Calculated properties

Task: estimate the a mean-field microkinetic model on rev-vdW-DF2 (worse than guessing on published processes) result for Al(CH$_3$)$_3$-based thermal ALD of ruthenium from [Ru(acac)2(CO)$_2$] on Ru(0001) (doses: 10 Pa for 2 s then 100 Pa for 10 s, with 5 s purges, acac: acetylacetonate) (remark: this model missed its lab check; the model has no sink for the precursor's carbon, so any that stays limits growth; no growth of Ru, with solid C favoured; that may be false, as this functional puts deposition too far uphill; the co-reactant alone keeps depositing its own metal).
Answer: net Ru growth per cycle (300 °C) 0.00 atoms/nm²